Computed values

| formula | symmetry | theory | result |
|---|---|---|---|
| C<sub>18</sub>H<sub>10</sub>N<sub>2</sub>O<sub>2</sub>S<sub>2</sub> | No. 9 | r²SCAN+rVV10 | nearest neighbours (C–H) 1.08 Å; nearest neighbours (C–O) 1.22 Å; nearest neighbours (C–N) 1.34 Å; nearest neighbours (C–C) 1.39 Å; nearest neighbours (C–S) 1.74 Å |
| CsLiFe2Br8 | C2/m | r²SCAN+U+rVV10 | nearest neighbours (Fe–Br) 2.34 Å; nearest neighbours (Li–Br) 2.67 Å; nearest neighbours (Cs–Br) 3.59 Å |
| Sr2GaSbS5 | Cmc21 | DFT-r2SCAN | nearest neighbours (Ga–S) 2.24 Å; nearest neighbours (Sb–S) 2.46 Å; nearest neighbours (Sr–S) 3.01 Å |
| HfCe<sub>3</sub>O<sub>7</sub> | No. 63 | r²SCAN+U | nearest neighbours (Hf–O) 2.08 Å; nearest neighbours (Ce–O) 2.26 Å |